Computed values

Calculations on tetragonal SnNa2F6 (No. 136) with r²SCAN yield a clamped-ion dielectric permittivity ε(∞) of 1.91.

Calculations on cubic SnMgF6 (No. 225) with PBEsol yield a clamped-ion dielectric permittivity ε(∞) of 1.97, a lowest zone-center optical phonon frequency of -43 cm⁻¹ and a top of the phonon spectrum at Γ with the LO–TO correction applied of 660 cm⁻¹.